CsNiF4 (space group P4/mmm); r2SCAN linear response, Monte Carlo; Néel temperature by linear response: 41 K
ordered Cs₀.₅Rb₀.₅NiI₃ (space group P6₃/mmc, No. 194), transition: Néel; r2SCAN linear response, Monte Carlo; Néel temperature by linear response: 235 K
CrLiNaAs (space group P4/nmm, No. 129); r2SCAN linear response, Monte Carlo; Néel temperature by linear response: 593 K
α-Fe2O3 (space group R-3c), transition: Néel; r2SCAN linear response, Monte Carlo; Néel temperature by linear response: 1040 K [experiment: Néel temperature 960 K (hematite, approximate)]
zinc-blende MnO, transition: Néel; r2SCAN linear response, Monte Carlo; Néel temperature by linear response: 165 K [experiment: MnO (rocksalt, Fm-3m): Néel temperature 118 K (both powder and single crystal, magnetometry and neutron diffraction)]
MoK₂Cl₆ (space group C2/m, No. 12); r2SCAN linear response, Monte Carlo; Néel temperature by linear response: 25 K
ReSrO₃ (space group R3̄c, No. 167), transition: Néel; PBE linear response, Monte Carlo; Néel temperature by linear response: 957 K
NiO (space group P3̄m1, No. 164), transition: Néel; r2SCAN linear response, Monte Carlo; Néel temperature by linear response: 454 K [experiment: NiO (NaCl-type, Fm-3m): Néel temperature 524 K (approximate)]